Calculated properties

cobalt platinum germanide CoPtGe (P2₁/m); r²SCAN with spin–orbit coupling; magnetic anisotropy constant 1.03 MJ/m³; magnetic anisotropy energy 0.27 meV per magnetic atom; magnetic anisotropy field 6.5 T; magnetic hardness parameter 2.84; bound on the energy product 32 kJ/m³
MnCo5Ge3 (P63/mcm); r²SCAN with spin–orbit coupling; magnetic anisotropy constant 0.74 MJ/m³; magnetic anisotropy energy 0.082 meV per magnetic atom; magnetic anisotropy field 3.2 T; magnetic hardness parameter 1.66; bound on the energy product 67 kJ/m³
Ti2CrNi9 (P4/mmm); r²SCAN with spin–orbit coupling; magnetic anisotropy constant 0.063 MJ/m³; magnetic anisotropy energy 0.053 meV per magnetic atom
intermetallic Ni₄Pt₅ (C2/m); r²SCAN with spin–orbit coupling; magnetic anisotropy constant 1.48 MJ/m³; magnetic anisotropy energy 0.28 meV per magnetic atom; magnetic anisotropy field 6.9 T; magnetic hardness parameter 2.51; bound on the energy product 59 kJ/m³
intermetallic Co₆Ni₅Rh (Cmmm); r²SCAN with spin–orbit coupling; magnetic anisotropy constant 0.13 MJ/m³; magnetic anisotropy energy 0.0096 meV per magnetic atom; magnetic anisotropy field 0.23 T; magnetic hardness parameter 0.28; bound on the energy product 216 kJ/m³
BaCoGa (P4/nmm); r²SCAN with spin–orbit coupling; magnetic anisotropy constant -0.18 MJ/m³; magnetic anisotropy energy -0.097 meV per magnetic atom; spin magnetisation 0.05 T
lanthanum manganese carbide LaMnC₂ (Amm2); r²SCAN with spin–orbit coupling; magnetic anisotropy constant 0.052 MJ/m³; magnetic anisotropy energy 0.019 meV per magnetic atom
intermetallic NiPd₅Cu₂ (Pbam); r²SCAN with spin–orbit coupling; magnetic anisotropy constant 0.050 MJ/m³; magnetic anisotropy energy 0.034 meV per magnetic atom
hafnium cobalt ruthenium carbide HfCoRu₂C (P4/mmm); r²SCAN with spin–orbit coupling; magnetic anisotropy constant 0.23 MJ/m³; magnetic anisotropy energy 0.090 meV per magnetic atom; magnetic anisotropy field 2.7 T; magnetic hardness parameter 2.49; bound on the energy product 9 kJ/m³
CoNi2RhIr (P21/m); r²SCAN with spin–orbit coupling; magnetic anisotropy constant 3.12 MJ/m³; magnetic anisotropy energy 0.40 meV per magnetic atom; magnetic anisotropy field 8.7 T
yttrium iron germanide YFe₄Ge₂ (P4₂/mnm); r²SCAN with spin–orbit coupling; magnetic anisotropy constant -1.05 MJ/m³; magnetic anisotropy energy -0.17 meV per magnetic atom
intermetallic FePt₃ (I4/mmm); r²SCAN with spin–orbit coupling; magnetic anisotropy constant -6.09 MJ/m³; magnetic anisotropy energy -2.2 meV per magnetic atom; vs experiment: FePt3 (chemically disordered, Fm-3m): magnetic anisotropy constant = 0.006 MJ/m³ (film, uniaxial Ku, disordered by ion irradiation)
MnCo2Pt8 (C2/m); r²SCAN with spin–orbit coupling; magnetic anisotropy constant 1.86 MJ/m³; magnetic anisotropy energy 0.62 meV per magnetic atom; magnetic anisotropy field 6.0 T; magnetic hardness parameter 1.98; bound on the energy product 119 kJ/m³
barium strontium iron oxide Ba₃SrFe₂O₉ (P3̄m1); r²SCAN with spin–orbit coupling; magnetic anisotropy constant -0.0049 MJ/m³; magnetic anisotropy energy -0.0032 meV per magnetic atom
intermetallic TiNi₆Cu (P4/mmm); r²SCAN with spin–orbit coupling; magnetic anisotropy constant 0.099 MJ/m³; magnetic anisotropy energy 0.0091 meV per magnetic atom; magnetic anisotropy field 0.98 T; magnetic hardness parameter 1.38
manganese palladium platinum arsenide MnPd₄PtAs (P4/mmm); r²SCAN with spin–orbit coupling; magnetic anisotropy constant -1.14 MJ/m³; magnetic anisotropy energy -0.78 meV per magnetic atom